First-principles data

Within r²SCAN, the recoil ejection of Br from the surface of Si(111) with an on-top H monolayer (one per top Si) in which Br replaces H at an areal density of 2.6 nm⁻² (kick along the outward normal to the Br atom, which has 1 Br-Si bond to the surface and is outermost, 1.15 nm² cell at 0 K) (remark: this method missed its lab check on differences between elements' cohesive energies) is found to have a frozen-atom removal energy (to take neutral Br far away with every atom frozen) of 3.68 eV.